DFT results

LDA predicts that Mg2Hg2Se3Te [P3m1] (-1% biaxial strain in the (0001) plane) has an energy difference ΔE with respect to the unstrained lattice of 1.554 meV per atom and a mean biaxial stress (tension positive) of -0.853 GPa.

LDA gives Ga6N2P2SbAs [P1] (on the lattice of Al6N2P2SbAs) a DOS within ~0.4 eV of EF of 0.070 states/eV per atom.

PBEsol predicts that Ag2CdSiSe3Te [Cm, No. 8] (+3% equibiaxial strain in (100)) has a calculated energy band gap of 0.17 eV.

Stillinger-Weber (force field) gives Cd3S2Te [I-4m2, No. 119] a volume of 27.6 Å³ per atom.